Calculated properties

ZrIr8 in I4/mmm, no. 139; SG4; atomic volume 15 Å^3/atom
calcium scandate (CaSc2O4) in Pnma, no. 62, +3% uniaxial strain along [010]; HSE06 hybrid DFT; calculated E_g^dir 5.210 eV